* Cs2PdH6 [Fm-3m]: r2SCAN meta-GGA nearest neighbours (Pd–H) 1.63 Å, nearest neighbours (Cs–H) 3.24 Å